Computed values

[GGA-PBEsol] Y3ScO6 (space group R-3), ε_biax = +2.25% in the (10-10) plane: mean atomic volume = 14 Å³ per atom
[PET-OMat-S (machine-learned potential)] LaRuCrSi2 (space group I-4m2): mean atomic volume = 18 Å³ per atom